Simulation summary

r2SCAN run on h-boron nitride in P63/mmc, nearest-neighbor B_N–Mg_B pair, at the measured lattice, charge -1 (remark: leaves out electrons in basins with no nucleus) finished: mean QTAIM charge q(B) of 2 atoms 3.1 Å from the centre of the defect = 2.21 e, mean QTAIM charge q(N) of 3 atoms 3.2 Å from the centre of the defect = -2.19 e, Bader atomic charge at a single N site (distance to defect centre: 3.3 Å) = -2.27 e, Bader atomic charge at a single B site (distance to defect centre: 3.5 Å) = 2.19 e, Bader atomic charge at a single N site (distance to defect centre: 3.9 Å) = -2.21 e